Within r²SCAN, CaNa2SbH (P4/mmm) is found to have an electron effective mass m* of 0.47 m₀.